DFT results

Formula	Space group	Method	Volume per atom [Å³ per atom]
Sc2InAl2N5	R-3m	DFT (LDA)	10.1
NbPCl	P-6m2	PBE+D3(BJ)	17.9